DFT results

Q: What does HSE06 give for Ca_Zr-N_O in monoclinic ZrO2 [P21/c] (charge +2, spin 1/2, on the O site with 3 Zr at a mean 2.09 Å, about C1 symmetry, nucleus: O with 4 Zr at 2.11 to 2.29 Å, 2.56 Å from the atom with the most spin)?
A: The net p spin on the atom (in its PAW sphere) is 0.012 electrons.

Q: What does HSE06 give for Mg_Al-Mg_Al in theta-Al2O3 [C2/m] (charge +1, spin 3/2, on the Al site with 4 O at a mean 1.77 Å and the Al site with 6 O at a mean 1.93 Å, about C1 symmetry, nucleus: O with 1 Al at 1.88 Å and 2 Mg at 1.91 to 2.06 Å, with the most spin)?
A: The net p spin on the atom (in its PAW sphere) is 0.679 electrons.

Q: What does HSE06 give for the point defect Pd_Al in wurtzite AlN [P63mc] (charge 0, spin 3/2, about C3v symmetry, nucleus: N with 4 Al at 1.88 to 1.90 Å, 4.8 Å from the atom with the most spin, mean of 6 alike)?
A: The net p spin on the atom (in its PAW sphere) is 0.011 electrons.

Q: What does HSE06 give for Al_Hf-Si_Hf in o-HfO2 [Pca21] (charge 0, spin 1/2, about C1 symmetry, nucleus: O with 1 Al at 1.89 Å and 2 Hf at 2.07 to 2.20 Å, 2.38 Å from the atom with the most spin) (remark: a lower, rearranged state exists; the electron may be partly the host's own)?
A: The net p spin on the atom (in its PAW sphere) is 0.142 electrons.